When Ca on Ge's site in diamond-cubic Ge in Fd-3m (charge -2, Ca relaxed off the site, like an interstitial beside a vacancy) is calculated with PBEsol (remark: its small supercell probably lowers the symmetry; from a small supercell, whose images affect the defect strongly; the host's gap nearly or wholly closes in this functional; rough, as an atom is too loosely held to be harmonic; sensitive to a small gap between the defect's levels), the on-site IFC of Ca (softest axis) is 2.7 eV/Å², the on-site force constant of Ca along the intermediate principal axis is 3.1 eV/Å² and the largest eigenvalue of the on-site force-constant matrix of Ca is 8.6 eV/Å².